Compound	Space group	Case	Theory	Remark	Axial hyperfine parameter b of ⁹¹Zr (defined by A∥ = a + 2b) [MHz]
monoclinic ZrO2	P21/c	Au on Zr's site, charge -2, spin 1/2, about C1 symmetry, nucleus: Zr with 7 O at 2.00 to 2.28 Å, 3.67 Å from the atom with the most spin	DD-PBE0 on HSE06 geometries	hardly checked against measurements for such a metal; the isotropic part lacks core polarization	-0.91
ordered Hf0.5Zr0.5O2	No. 7	vacancy–tungsten complex (V_O–W_Hf), polar orthorhombic phase, Hf and Zr in alternate (001) planes, charge -1, spin 1/2, on the O site with 1 Hf and 2 Zr at a mean 2.11 Å, about C1 symmetry, nucleus: Zr with 7 O at 2.03 to 2.32 Å, 3.44 Å from the atom with the most spin	HSE06 hybrid DFT	hardly checked against measurements for such a metal; this charge is never the stable one; the ground state is unsure; the isotropic part lacks core polarization	0.37